Simulation summary

crystal	space group	method	remark	mixing enthalpy (reference states: Zr and Hf, both in space group P6/mmm) [meV atom⁻¹]
HfZr	P-3m1	GGA-PBE	doubtful: it includes the strain energy of another functional's geometry	-1.680